First-principles data

HSE06 + SOC predicts that the Zn0.6875Cd0.3125S0.3125Se0.6875/GaAs0.125P0.5Sb0.375 heterojunction, pseudomorphic on Ge(110) has a valence-band edge of the first layer above that of the second layer of -1.27 eV, a calculated bandgap of the first layer of 2.12 eV and a calculated bandgap of the second layer of 1.26 eV.

HSE06 + SOC gives the GaSb0.5As0.5/In0.5Al0.5As0.9375Sb0.0625 heterojunction, pseudomorphic on GaSb0.5As0.5(001) a valence-band edge of the first layer above that of the second layer of 0.533 eV, a calculated bandgap of the first layer of 0.754 eV and a calculated bandgap of the second layer of 1.27 eV.